## YSc₂InN₄ [Pmm2], C-on-N substitution (C_N) (site 1 of 4), +2% biaxial strain in the (001) plane (indexed on the ordered cell), 25% C doping
PBEsol results
lattice constant a: 3.331 Å
lattice constant b: 4.715 Å
lattice constant c: 6.574 Å
mean distance from the doped site to its 6 nearest neighbours: 2.366 Å
change in volume per atom: 1.744 %